DFT results

formula & symmetry & case & method & result \\
\hline
beta-Ga2O3 & C2/m & Ge on Ga's site, tetrahedral Ga site, charge +1 & HSE & distance from Ge to O (the 3 nearest O) 1.77 Å; stretching force constant between Ge and O (the 3 nearest O) 20.1 eV/Å²; distance from Ge to O (the 4th nearest O) 1.79 Å; stretching force constant between Ge and O (the 4th nearest O) 17.7 eV/Å² \\
corundum (aluminum oxide) & - & Ge substitutional on Al (GeAl), charge -3, Ge relaxed off the site & GGA-PBEsol & distance from Ge to O (the 3 nearest O among the neighbors of Ge and of its starting site) 2.07 Å; stretching force constant between Ge and O (the 3 nearest O among the neighbors of Ge and of its starting site) 6.5 eV/Å²; distance from Ge to O (the 4th to 6th nearest O among the neighbors of Ge and of its starting site) 2.73 Å; stretching force constant between Ge and O (the 4th to 6th nearest O among the neighbors of Ge and of its starting site) 1.8 eV/Å² \\